{"compound": "CsPt4Ge4 (cesium platinum germanide)", "space_group": "I4/m", "method": "RPBE", "remark": "+2.98 eV on another face", "adsorption energy of C less that of CH3 by RPBE [eV]": 3.58}